Crystal; Symmetry; Case; Theory; Remark; Result
P solute atom in the Σ9 (221)/[11̄0] symmetric tilt GB of face-centred cubic Cu; -; replacing the most tightly squeezed copper atom, one solute atom for every 0.77 nm²; DFT-r2SCAN; this method missed its lab check; segregation energy from a substitutional site in bulk Cu (negative if bound) 0.08 eV
cubic NiAl; Pm3̄m, no. 221; free-standing (110) slab, 0.61 nm thick,, 3 atomic layers thick, top surface covered by an ordered fluorine overlayer at 8.6 atoms nm⁻²; PBEsol on rescaled r2SCAN geometries; this method missed its lab check on elements' work functions; work function (mean of the top and bottom faces) 5.00 eV
bare Cu(111) versus amorphous SiO2 with 4.1 OH per nm²; -; "initial uptake of (cyclopentadienyl)tris(dimethylamido)hafnium after the inhibitor 3-hexyne (100 Pa; a layer with a one-molecule gap in each cell wherever it stays), precursor at 10 Pa"; transition-state theory on r2SCAN+rVV10 (no better than guessing on published processes); "this method missed its lab check on sticking probabilities; first steps on ideal surfaces, not a film's selectivity; one patch of a glass that a learned potential made; the slab has a lower form; this approach missed its lab check on selectivity; uptake on Cu(111) is rough"; "log10 of the uptake rate on Cu(111) over that on SiO2 (250 °C) -6.6; log10 of the uptake rate on Cu(111) over that on SiO2 (350 °C) -6.6"
C_W in W(110) (site depth 2.2 Å); -; relaxed C position: off-site; rev-vdW-DF2; -; "height of C above the clean surface's top atoms -1.21 Å; displacement of C from the lattice site 1.41 Å; distance from C to the nearest W 2.08 Å; Bader charge of C -1.31 e; largest displacement of a host atom 0.42 Å"
Si(100)-(2×1), with one Cl on each dimer atom; -; "Hf atom (in F4Hf; bonded to 4 F, and to Cl of the surface) of reacted HfF4 (turned into ClF4Hf (with Cl from the slab, on Si)), coverage 0.85 per nm²"; HSE06 ΔSCF on r2SCAN+rVV10 geometries; "not checked against measurements; other products may be lower; less sure, as electrons probably drifted into a level that the hole pulls down; less sure for a transition metal in a compound"; core-level Hf 4f7/2 binding-energy shift (relative to Hf bonded to 4 F in gaseous HfF4) -2.28 eV
C₉H₆NO⁻ binding to [Ru(H₂O)₆]³⁺ in water to give [Ru(C₉H₆NO)(H₂O)₄]²⁺ with release of 2 H₂O; -; ligand, in any protonation state: 8-hydroxyquinolinate; PBE0-D3(BJ)/SMD//B3LYP-D4 with 12 explicit outer waters; "the same calculation in ωB97M-V/SMD missed its lab check; the method's mean absolute error on like measurements is 2.2 log units"; log10 of the binding constant at 25 °C 21.3
amorphous phase of InGaZnO₄ (270 K/ps quench); -; "O atom (bonded to 2 In, 1 Ga and 1 Zn; 3.14 Å from the defect) at interstitial H (charge -1; as a hydroxyl; nearest metals Ga at 2.5 Å, Ga at 2.6 Å, Zn at 2.6 Å, Ga at 2.8 Å and Zn at 2.9 Å)"; LAK on r2SCAN geometries; "such values missed their lab check; a learned potential made the glass; it may ionize in a larger cell; metals trap two of the electrons, and in HSE06 such forms are almost never as stable as charge +1"; quadrupole coupling C_Q of ¹⁷O -2.53 MHz
gaseous Mo(NH2)4; -; -; PBE0-D3(BJ); -; "dipole moment 0.00 D; HOMO energy -4.16 eV; theoretical HOMO-LUMO gap 3.75 eV; zero-point energy 269.9 kJ/mol; standard entropy at 298 K 362 J/(mol K); harmonic wavenumber of the strongest infrared band 514 cm-1"